Q: What does rVV10 give for HfZr₄Se₁₀ (P3̄m1) (+2% uniaxial strain along [11-20]) (remark: without LO-TO splitting)?
A: The top zone-centre optical mode is 243 1/cm.